Simulation summary

Nb_4 on hydroxylated α-Al2O3(0001) (15.3 bridging OH nm⁻²), non-reacted adsorption configuration
functional: DFT-PBEsol
remark: the same calculation in r2SCAN+rVV10 missed its lab check; may include a change of the surface itself; rests on an intact structure that is metastable against reacting with the surface
E_upright/heaped − E_flat: -0.06 eV

regular Si-O bond near the interface of SiO2 on Si0.75Ge0.25(001) strained to Si, 0.8 Å into the amorphous SiO2 from interface 1, total charge 0, reaction: Si-O + NH3 → Si-NH2 + H-O
functional: RPBE
remark: one path at one site in one model; may include a change elsewhere in the stack; not checked against measurements
relative energy of the initial state (zero: separated neutral site and NH3 gas molecule): 1.06 eV
apparent activation energy relative to the separated neutral site and gas-phase NH3: 3.29 eV
final-state energy, EFS, with the bare neutral site and NH3 in the gas phase as the energy zero: 2.97 eV

ordered AlSb0.5As0.5 [P-4m2, #115], Sn on the As site (Sn_As), atomically ordered alloy
functional: r2SCAN+rVV10
remark: the spin is unsure
number of unpaired spins in charge state 0: 1
number of unpaired spins in charge state -1: 0.0
local magnetic moment on the Sn atom in charge state 0, within its PAW sphere: 0.17 μB

gaseous Cu(nacnac)(PF3), name: (N,N'-dimethyl-2,4-pentanediiminato)(trifluorophosphine)copper
functional: ωB97M-V//ωB97X-D3(BJ)
P-centred 3p character of the orbital holding the additional electron in the structurally relaxed anion: 63 %
F-centred 2p character of the orbital holding the additional electron in the structurally relaxed anion: 20 %
Cu-centred 3d character of the orbital holding the additional electron in the structurally relaxed anion: 6 %
root-mean-square orbital radius r_rms of the excess electron (relaxed anion): 1.8 angstrom

α-cristobalite SiO2(101) with a single-silanol density of 4.9 nm⁻², band of the bend of OH bonded to Si (mixed with the Si-O stretch of OH bonded to Si; 3 modes per cell) at the reacting site after the step O-HfCl3* + O → O-HfOCl2* + Cl (earlier: HfCl4 binds at O-H and loses Cl as HCl), cell area 1.6 nm²
functional: r2SCAN+rVV10
remark: the product may have lower forms
band composition (share of the assigned motion): 62 %

IrCl(CO)3 adsorbed on Ir(111) with an Zn precoverage of 15.5 nm⁻², surface cell area 1.03 nm²
functional: optB88-vdW//rev-vdW-DF2
remark: the same calculation in rev-vdW-DF2 missed its lab check on clean surfaces; it may split as it lands
adsorption energy, with more negative values meaning stronger binding: -1.44 eV

reaction ZrBr* + H* → Zr* + HBr* on Si-terminated ZrSi2(021) (axes c < a < b)
functional: rev-vdW-DF2
remark: this method puts whole depositions too far uphill
reaction energy relative to isolated adsorbed species, without coadsorbate interactions: 2.61 eV

amorphous In-Ga-Zn oxide (In:Ga:Zn = 3:2:1), O atom (of a hydroxyl; neighbours Zn at 2.01 Å (which has 5 O), Zn at 2.09 Å (6 O), Zn at 2.40 Å (6 O); H at 0.965 Å; 0.97 Å from the defect) at interstitial H (charge -1; as a hydroxyl; nearest metals Zn at 2.4 Å, Zn at 2.6 Å, Ga at 2.7 Å, In at 2.7 Å and In at 3.0 Å)
functional: DFT (r2SCAN)
remark: such values missed their lab check; a learned potential made the glass; metals trap two of the electrons, and in HSE06 such forms are almost never as stable as charge +1; includes a lasting rearrangement of the glass
¹⁷O NMR quadrupolar coupling parameter C_Q: -6.44 MHz
quadrupolar asymmetry parameter ηQ: 0.29

reaction AlH2(iPr-amd)* → AlH(iPr-amd)* + H* on Al-terminated NiAl(100), iPr-amd: N,N'-diisopropylacetamidinate
functional: rev-vdW-DF2
remark: this method puts whole depositions too far uphill
reaction energy relative to isolated adsorbed species, without coadsorbate interactions: -0.15 eV

monoclinic HfO2 [P21/c], W on Hf's site next to interstitial H, charge -1, spin 1, about C1 symmetry, nucleus: O with 2 Hf at 2.04 to 2.06 Å and 1 W at 2.18 Å, 2.18 Å from the atom with the most spin
functional: hybrid DFT (HSE06)
isotropic part of the ¹⁷O hyperfine tensor: -3.11 MHz
A_dip(¹⁷O) (A∥ = A_iso + 2A_dip): -1.39 MHz
N↑ − N↓ in the atom's Voronoi cell: 0.031 electrons
atomic s spin population ρs (PAW sphere): 0.001 electrons
p-orbital spin population in the atom's PAW sphere: 0.005 electrons

interstitial H near the interface of Hf0.5Zr0.5O2/SiO2 on Si(001), 3.1 Å into the amorphous Hf0.5Zr0.5O2 from interface 2, the first interface of SiO2 with Hf0.5Zr0.5O2, bonded to 1 O at charge +1, bonded to 2 Hf + 1 Zr at charge -1
functional: DFT (r2SCAN)
remark: one site in one model; shallow levels aren't counted
stable charge state at the Si VBM: 1 e
charge state of lowest formation energy at the Si conduction band minimum: -1 e

GaInS2Se in a single α-In2Se3-type layer with bottom-up stacking S, Ga, Se, In, S, relative to the polar form with its fourfold metal at the bottom, AbCaB form (both metals sixfold, middle anion centred), own relaxed lattice
functional: r2SCAN+rVV10
remark: not checked against measurements
energy difference ΔE with respect to the polar phase: 323.30 meV per 5-atom cell